Formula & Symmetry & Case & Functional & Remark & Result & experiment \\
\hline
trigonal AlCNbTi (11-20) surface & P-3m1 & slab thickness = 7.7 Å & r²SCAN & - & workfunction 3.37 eV & - \\
monoclinic ordered Ge0.5Si0.5O2 (100) surface & C2/m & slab thickness = 13.1 Å & PBEsol+D3(BJ) & - & E_vac − E_CBM 5.99 eV & - \\
orthorhombic AgAu2NiSn2 & Cmcm & - & PET-OMat-S (machine-learned potential) & - & K0 68 GPa & - \\
1T-hafnium(IV) sulfide & - & two-dimensional crystal, 2-layer & optB88-vdW & - & calculated Eg 1.18 eV & HfS2 (P-3m1): band gap 1.96 eV (n-type) \\
rhombohedral AsAu6S6Sb & R3 & - & SevenNet-l3i5 (machine-learned potential) & - & Hill-averaged shear modulus GH 7.90 GPa; Hill Young's modulus EH 20.74 GPa; highest Γ-point phonon frequency of the simulation cell 340.2 cm-1; E_mix (ref. Au3AsS3 and Au3SbS3, both R3c) 2.447 meV atom⁻¹; Poisson's ratio νH in the Hill approximation 0.313; longitudinal acoustic velocity (polycrystalline average) 1.919 km s⁻¹ & - \\
monoclinic Ge3NiPdPt4 & Pm & - & r²SCAN & doubtful: it includes the strain energy of another functional's geometry & formation energy -0.38 eV per atom & - \\
CoNi2Si6 & Immm & (100) surface, 7.5 Å film & LDA & - & surface energy γ 1.71 J m-2 & - \\
CaFe2P2 & - & (101) film, about 7 Å thick, with As for the outermost P & r²SCAN & - & mean density of states in a window of roughly ±0.2 eV centred on EF 0.623 states/eV per atom; near-EF spin polarization 16.85 %; largest local spin magnetic moment μ_spin 2.481 μ_B & - \\
gamma′-trinickel aluminide (111) surface & - & slab thickness = 6.1 Å & r²SCAN & doubtful & workfunction 4.79 eV & - \\
rhombohedral ordered LiCd0.5Zn0.5P & R3m & point defect Al_Zn, +2% equibiaxial strain in (0001) ∥ cubic {111}, replacing 1 in every 4 & GGA-PBEsol & doubtful & substitution energy 0.62 eV & - \\
trigonal ordered AlTe0.5Se0.5 & P3m1 & - & r2SCAN+D3(BJ) & - & lattice parameter along the a axis 3.915 Å; c lattice constant 16.84 Å & - \\
Mn2CoNi & P4/mmm & (110) surface, 8.1 Å film & LDA & doubtful: it includes the strain energy of another functional's geometry & surface energy γ 2.51 J m-2 & - \\
InGaSc2O6 & Cm & - & GGA-PBE & - & theoretical density 4.679 g/cc; average nearest-neighbour interatomic distance 1.966 Å; lattice parameter along the a axis 13.28 Å; lattice constant b 3.294 Å; c lattice constant 6.165 Å; β (conventional cell) 102.9 ° & - \\
orthorhombic ordered Al0.5Ga0.5H3 & Imma & - & LDA & - & calculated maximum bandgap in the neighbourhood of the Fermi energy 0.678 eV; calculated highest occupied to lowest unoccupied eigenvalue gap 0.678 eV & - \\
trigonal ordered GaTe0.25Se0.5S0.25 & P3m1 & point defect I_Te, 1 of 4 replaced & PBE+D3(BJ) & - & lattice parameter along the a axis 3.824 Å; c lattice constant 16.00 Å; ΔV_atom/V_atom -0.220 % & - \\
monoclinic ordered Zr0.5Ti0.5Se2 & P2/m & two-dimensional crystal, 4-layer & LDA & doubtful & mean density of states in a window of roughly ±0.2 eV centred on EF 0.210 states/eV per atom & - \\